Q: What does DFT-r2SCAN give for Zr2GeSiO8 (C2/m)?
A: The average volume per atom is 11 A^3/atom.

Task: estimate the DFT (LDA) result for Na2InSbIBr5 (P1).
Answer: enthalpy of mixing ΔH_mix from the R3 end members Na2InSbI6 and Na2InSbBr6 1.990 meV/atom

Q: What does DFT-HSE06 give for Sc2ZrAg3 (P4/mmm) (on the lattice of Sc2ZrPd3)?
A: The electronic DOS in a window of about ±0.2 eV centered on the Fermi energy is 0.682 states/eV per atom.

Q: What does DFT-r2SCAN give for delta′-NbN (P63/mmc) (-1.5% uniaxial strain along [1-100])?
A: The electronic DOS in a window of about ±0.2 eV centered on the Fermi energy is 0.176 states/eV per atom, the average Fermi velocity is 4.479 10⁵ m/s, the E_strained − E_unstrained is 4.042 meV/atom and the uniaxial stress σ (positive in tension) is -7.941 GPa.

Task: estimate the HSE12s+SOC result for Ba3InO (Pm-3m).
Answer: calculated band gap 0.0 eV

Task: estimate the DFT-HSE06 result for AgGeP (R3m) (lattice fixed to that of AuGeP).
Answer: calculated direct band gap 1.902 eV

Task: estimate the WC result for Sc4InAl (P-6m2) (remark: doubtful: it includes the strain energy of another functional's geometry).
Answer: formation enthalpy -0.4 eV/atom

Q: What does DFT-PBEsol give for Mg4Se3Te (Cm)?
A: The average volume per atom is 28 A^3/atom.